Computed values

Formula; System; Method; Remark; Result
amorphous Si3N4 with 4.3 NH2 and 4.3 NH per nm²; "surface N atom (bonded to H and 2 Si, and to Ru of the adsorbate; donating an H bond to N; 2.0 Å below the adsorbate-free surface's top heavy atom) beside intact adsorbed RuO4, coverage 0.86 per nm²"; PBEsol ΔSCF on r²SCAN+rVV10 geometries; "its lab check passed, but had no case like this; one small patch, and a learned potential made the glass; the surface is metastable, as it has a lower form; a bond of the surface opens"; "N 1s core-level binding energy (CLBE, from the surface's pre-adsorption vacuum level, aligned to one measured peak) 402.00 eV; N 1s relative binding energy (substrate line set to zero) 0.84 eV"
amorphous SiO2 with 4.1 OH groups/nm²; "N atom (in C7H11NZr; bonded to 2 C and Zr; accepting an H bond from O) of the adsorbed product of the step O-H* + O-Zr(C5H5)(NMe2)2* → (O)2Zr(C5H5)(NMe2)* + HNMe2 (earlier: ZrCp(NMe2)3 binds at O-H and loses NMe2 as HNMe2), 0.69 nm⁻² coverage"; r²SCAN ΔSCF on r²SCAN+rVV10 geometries; "its lab check passed, but had no case like this; one small patch, and a learned potential made the glass; the surface is metastable, as it has a lower form; the product may have lower forms"; N 1s core-level binding energy (CLBE, from the surface's pre-adsorption vacuum level, aligned to one measured peak) 403.85 eV
NH2/H-terminated GaN(10-10) (one NH2 on each top-layer Ga, one H on each top-layer N); "surface N atom (bonded to 2 H and Ga, and to Hf of the adsorbate; 0.1 Å above the adsorbate-free surface's top heavy atom) beside the adsorbed product of the step N-H* + HfCl4 → N-HfCl3* + HCl, 1.01 nm⁻² coverage"; r²SCAN ΔSCF on r²SCAN+rVV10 geometries; "its lab check passed, but had no case like this; the product may have lower forms"; "N 1s core-level binding energy (CLBE, from the surface's pre-adsorption vacuum level, aligned to one measured peak) 403.00 eV; N 1s relative binding energy (substrate line set to zero) 1.93 eV; initial-state contribution to the N 1s core-level shift relative to the substrate peak 0.65 eV; N 1s final-state shift vs. the substrate line 1.28 eV"
bare GaAs (110) substrate; "N atom (in C6H18HfN3; bonded to 2 C and Hf, and to Ga of the surface) of the adsorbed product of the step Hf(NMe2)4 → Hf(NMe2)3* + NMe2*, 0.74 nm⁻² coverage"; HSE06 ΔSCF on r²SCAN+rVV10 geometries; "its lab check passed, but had no case like this; the product may have lower forms"; N 1s core-level binding energy (CLBE, from the surface's pre-adsorption vacuum level, aligned to one measured peak) 403.92 eV
pristine NiSi(010) in the Pnma setting with b as the smallest lattice parameter; N atom (bonded to 2 C and Si, and to Si of the surface) of intact adsorbed SiMe3(NMe2), 0.89 nm⁻² coverage; RPBE ΔSCF on r²SCAN+rVV10 geometries; "its lab check passed, but had no case like this; the thin slab distorts; the surface is metastable, as it has a lower form"; N 1s core-level binding energy relative to E_F (calibrated against one experimental peak) 400.28 eV
bare non-crystalline InGaZnO4; N atom (bonded to 2 C and In, and to Ga of the surface) of intact adsorbed In(NMe2)3, 0.86 nm⁻² coverage; r²SCAN ΔSCF on r²SCAN+rVV10 geometries; "its lab check passed, but had no case like this; one small patch, and a learned potential made the glass"; N 1s core-level binding energy (CLBE, from the surface's pre-adsorption vacuum level, aligned to one measured peak) 404.18 eV
bare AlN (10-10) substrate; "surface N atom (bonded to 3 Al, and to Hf of the adsorbate; level with the adsorbate-free surface's top heavy atom; one of 2 alike) beside intact adsorbed HfCl4, 1.08 nm⁻² coverage"; HSE06 ΔSCF on r²SCAN+rVV10 geometries; its lab check passed, but had no case like this; "N 1s core-level binding energy (CLBE, from the surface's pre-adsorption vacuum level, aligned to one measured peak) 401.46 eV; N 1s relative binding energy (substrate line set to zero) 0.34 eV"
bare Cu(111); N atom (bonded to 2 F, and to 2 Cu of the surface) of intact adsorbed NF2, coverage 1.14 per nm²; PBEsol ΔSCF on r²SCAN+rVV10 geometries; its lab check passed, but had no case like this; N 1s core-level binding energy relative to E_F (calibrated against one experimental peak) 400.83 eV
hydroxylated (0001) surface of α-Al2O3 with a bridging OH density of 15.3 nm⁻²; "N atom (in NH2; bonded to 2 H, and to O of the surface; accepting an H bond from O) of reacted NH (turned into NH2 (with H from the slab, on O)), 0.73 nm⁻² coverage"; HSE06 ΔSCF on r²SCAN+rVV10 geometries; other products may be lower; N 1s core-level binding energy (CLBE, from the surface's pre-adsorption vacuum level, aligned to one measured peak) 404.58 eV
Mo(110)-(2×1)-O (θ = 1/2, 3-fold hollow sites); N atom (bonded to 2 H, and to 2 Mo of the surface) of intact adsorbed NH2, 0.89 nm⁻² coverage; RPBE ΔSCF on r²SCAN+rVV10 geometries; -; N 1s core-level binding energy relative to E_F (calibrated against one experimental peak) 398.08 eV
TiN(001)/a-HfO2/TiN(001) stack with 5.2 extra O atoms per nm²; "N atom (bonded to 5 Ti at 2.08 to 2.13 Å; 3.2 Å from the defect's centre; in the electrode's outer plane) at Cl on O's site (2.3 Å into the amorphous HfO2 from the electrode's outer plane) in a stack"; LAK ΔSCF on r²SCAN geometries; "atoms' shifts narrowly missed their lab check; one small model of the interface; the stack has a lower, rebuilt form"; "N 1s core-level binding energy referenced to E_F and calibrated against one experimental peak 396.55 eV; N 1s BE shift vs. the mean BE inside the defect-free electrode -0.69 eV"
bare NiAl (110) substrate; N atom (bonded to H and 2 C, and to Al of the surface) of intact adsorbed HNEtMe, 1.08 nm⁻² coverage; PBEsol ΔSCF on r²SCAN+rVV10 geometries; its lab check passed, but had no case like this; N 1s core-level binding energy relative to E_F (calibrated against one experimental peak) 400.23 eV
hydroxylated m-ZrO2(-111) at a bridging OH coverage of 4.5 nm⁻²; "N atom (in C6H18N3O3Zr; bonded to 2 C and Zr) of the adsorbed product of the step O-Zr(NMe2)3* + O3 → O-Zr(NMe2)2(NMeCH2-OOOH)* (earlier: Zr(NMe2)4 binds at O-H and loses NMe2 as HNMe2), 0.75 nm⁻² coverage"; PBEsol ΔSCF on r²SCAN+rVV10 geometries; "its lab check passed, but had no case like this; the product may have lower forms"; N 1s core-level binding energy (CLBE, from the surface's pre-adsorption vacuum level, aligned to one measured peak) 402.55 eV
hydroxylated m-HfO2(-111) slab with 2.3 singly coordinated and 2.3 bridge-bonded OH groups per nm² of surface; N atom (bonded to 2 C and Si, and to Hf of the surface) of intact adsorbed trimethyl(pyrrolidino)silane, 0.76 nm⁻² coverage; HSE06 ΔSCF on r²SCAN+rVV10 geometries; its lab check passed, but had no case like this; N 1s core-level binding energy (CLBE, from the surface's pre-adsorption vacuum level, aligned to one measured peak) 404.02 eV
bare CoSi2(111), ending in a Si-Co-Si trilayer; "N atom (bonded to 2 C and Si, and to Si of the surface; one of 2 alike) of intact adsorbed SiH(NMe2)3, coverage 0.91 per nm²"; r²SCAN ΔSCF on r²SCAN+rVV10 geometries; "its lab check passed, but had no case like this; at best metastable, as a reacted form is lower; the hole is probably overscreened in this small cell"; N 1s core-level binding energy relative to E_F (calibrated against one experimental peak) 400.16 eV
clean Si(100)-p(2×2) surface with asymmetric dimers; N atom (bonded to 2 C and Zr) of intact adsorbed ZrCp(NMe2)3, 0.85 nm⁻² coverage; HSE06 ΔSCF on r²SCAN+rVV10 geometries; "its lab check passed, but had no case like this; partly dissociated, with a bond stretched by over 18%"; N 1s core-level binding energy (CLBE, from the surface's pre-adsorption vacuum level, aligned to one measured peak) 403.19 eV
gaseous bis(tert-butylimido)bis(dimethylamido)molybdenum (Mo(NtBu)2(NMe2)2); "N atom (bonded to 2 C and Mo; one of 2 alike), isolated molecule"; HSE06 ΔSCF on r²SCAN+rVV10 geometries; its lab check passed, but lacked some of these elements; "N 1s core ionization energy (vacuum-level reference, calibrated using one measured peak) 403.12 eV; N 1s CLS relative to N coordinated to 3 H in an isolated NH3 molecule -2.40 eV"
Ir(111) slab with a p(2×2) array of O adatoms in threefold fcc positions (¼ monolayer); N atom (bonded to N, and to Ir of the surface) of intact adsorbed N2, 0.98 nm⁻² coverage; RPBE ΔSCF on r²SCAN+rVV10 geometries; -; N 1s core-level binding energy relative to E_F (calibrated against one experimental peak) 400.39 eV
bare wurtzite ZnO(10-10); "N atom (in C9H24HfN3; bonded to 2 C and Hf, and to Zn of the surface; one of 2 alike) of the adsorbed product of the step Hf(NEtMe)4 → Hf(NEtMe)3* + NEtMe*, coverage 0.75 per nm²"; PBEsol ΔSCF on r²SCAN+rVV10 geometries; "its lab check passed, but had no case like this; the product may have lower forms"; N 1s core-level binding energy (CLBE, from the surface's pre-adsorption vacuum level, aligned to one measured peak) 403.62 eV
bare TiN(100); "surface N atom (bonded to 5 Ti, and to Hf of the adsorbate; level with the adsorbate-free surface's top heavy atom) beside intact adsorbed HfF4, coverage 0.86 per nm²"; r²SCAN ΔSCF on r²SCAN+rVV10 geometries; its lab check passed, but had no case like this; "N 1s core-level binding energy relative to E_F (calibrated against one experimental peak) 397.71 eV; N 1s relative binding energy (substrate line set to zero) 0.49 eV; initial-state contribution to the N 1s core-level shift relative to the substrate peak 0.28 eV; N 1s final-state shift vs. the substrate line 0.21 eV"
uncovered (0001) face of ruthenium; "N atom (bonded to 2 C and Zr, and to Ru of the surface; one of 3 alike) of intact adsorbed ZrCp(NMe2)3, 0.99 nm⁻² coverage"; RPBE ΔSCF on r²SCAN+rVV10 geometries; its lab check passed, but had no case like this; N 1s core-level binding energy relative to E_F (calibrated against one experimental peak) 398.87 eV
uncovered (110) face of tungsten; "N atom (bonded to 2 H and N, and to W of the surface; one of 2 alike) of intact adsorbed N2H4, 0.88 nm⁻² coverage"; PBEsol ΔSCF on r²SCAN+rVV10 geometries; its lab check passed, but had no case like this; N 1s core-level binding energy relative to E_F (calibrated against one experimental peak) 401.23 eV
HfO2/nitrided SiO2/Si(001); "N atom (bonded to 1 Si at 1.73 Å and 3 Hf at 2.23 to 2.42 Å; 0.3 Å into the amorphous HfO2 from the SiO2/HfO2 interface nearest the channel's upper face) in a stack"; r²SCAN ΔSCF on HSE06 geometries; "atoms' shifts narrowly missed their lab check; one small model of the interface"; B.E. of the N 1s photoelectron line w.r.t. E_v of Si, after calibration to one measured line 396.47 eV
gaseous bis(dimethylamino)silane (SiH2(NMe2)2); "N atom (bonded to 2 C and Si; one of 2 alike), one molecule in free space"; PBEsol ΔSCF on r²SCAN+rVV10 geometries; -; "N 1s core ionization energy (vacuum-level reference, calibrated using one measured peak) 404.15 eV; N 1s CLS relative to N coordinated to 3 H in an isolated NH3 molecule -1.37 eV"